Simulation summary

We ran r²SCAN+rVV10 on a Si atom (in a molecule with no bond to the surface; bonded to N and 3 C; one of 2 alike) of intact adsorbed SiMe3(NHSiMe3) on hydroxylated α-Al2O3(0001) (15.3 bridging OH/nm²) (θ = 0.73 nm⁻²) and found that its Si–N bond length is 1.74 angstrom, its d_min(Si–C) is 1.87 angstrom, its distance from Si to its farthest bonded C neighbor is 1.88 angstrom and its height above the topmost non-hydrogen atom of the adsorbate-free surface is 3.7 angstrom.